Compound	Space group	System	Theory	Remark	Mean distance from C to 2 O neighbours (for the defect's C) [Å]	Net spin moment [μB]
sapphire (Al2O3)	-	complex formed by substitutional carbon on the aluminum site and substitutional yttrium on the aluminum site, charge -1, C1 symmetry	DFT (r2SCAN)	the structure may be metastable in r2SCAN	1.476	0
HfO2	Pca2_1, No. 29	complex formed by substitutional carbon on the oxygen site and substitutional yttrium on the hafnium site, charge +1, at a 3-fold site of O, C1 symmetry	DFT (r2SCAN)	-	1.517	0